[r2SCAN+rVV10] tetragonal CoTiSi [P4/nmm], at 15 GPa: volume = 12.2 Å³ per atom